Calculated properties

According to PBE linear response, mean field, TiPdF6 (R-3) (transition: Néel) has a mean-field Néel temperature by linear response of 62 K.

At the TASK level, LiTi2N3 (C2/m) shows a calculated excess of the least direct gap over the band gap in TASK of 0.73 eV.

At the r2SCAN level, LuCo4Ge2 (P42/mnm) shows a volume of 13.8 Å³ per atom.

According to r2SCAN, PbTlPd3S2 (R-3m) has a density of 9.21 g/cm³, a cohesive energy of 3.76 eV/atom and a states at Fermi level of 0.63 per eV per atom.